(10-10)-oriented Pt2B surface (No. 194), film 7.6 angstroms in thickness | DFT-PBE (remark: doubtful: the cells may differ in a second way, such as a distortion that only some of them made, so their differences needn't come from the stated change) | ⟨dNN⟩ 2.139 angstrom | z_max − z_min of the slab's atomic positions 6.885 angstrom | minimum interatomic distance 2.089 angstrom